DFT results

Na<sub>2</sub>CsCl<sub>3</sub> (space group P-3m1, No. 164) by PBEsol0 -> lowest optical-branch frequency at the BZ center (negative for an imaginary mode) 60.29 cm⁻¹